First-principles data

At the GGA-PBEsol level, Y2CrN (R-3m, no. 166) shows a formation energy of -0.43 eV per atom.

According to r2SCAN+SOC, TaTi3C2 (Pm, no. 6) has a formation energy of -0.74 eV per atom.

At the HSE06 level, Ni2Cu3 (C2/m, no. 12) shows a formation energy of 0.11 eV per atom.

At the rVV10 level, Pt2BrCl5I2 (Cm, no. 8) shows a formation energy of -0.62 eV per atom.